First-principles data

Hf1 N6 Ta3 (P2₁/m), (101̄) slab
functional: r²SCAN
specific surface energy: 1.47 J/m²

P6/mmm MgB2(10-11) on Fm-3m CaO(100)
functional: r2SCAN+rVV10
remark: this method failed a lab check: work of separation
work of separation per unit area: 0.745 J/m²

Mg2HfInB4 (P-6m2)
functional: r²SCAN
cell volume per atom: 12.8 Å³ per atom

Br3 La14 P12 (I4/m)
functional: r2SCAN+rVV10
mass density: 5.10 g/cm^3
energy of cohesion: 5.48 eV/atom
DOS at E_F: 0.23 per eV per atom

Pm-3m SrHg(110) on Pmc21 AlGaN2(100) [wurtzite (11-20)]
functional: r2SCAN+rVV10
minimum distance across the interface d_min: 2.52 Å
interfacial dipole: -1.25 eV

TiSi₂(001) [Fddd] deposited on SnO₂(100), fit 3
functional: r2SCAN+rVV10 with HSE06 band edges
remark: this method failed a lab check: a barrier's change between two metals on one substrate
barrier height Φ_Bn: -0.438 eV
barrier height Φ_Bp: 3.29 eV

LiCl(100)/AgGaS₂(103)
functional: r2SCAN+rVV10
work of separation per unit area: 0.209 J/m²
minimum distance across the interface d_min: 2.61 Å
interfacial dipole: -0.435 eV

O6 Sn1 Tl2 Zn1 (Ibca)
functional: r²SCAN
formation enthalpy: -1.23 eV/atom